First-principles data

HSE06 run on Sc₂Te₃ (scandium(III) telluride) [Fddd, No. 70], (001) surface, 6.1-Å-thick slab finished: electron affinity = 3.8 eV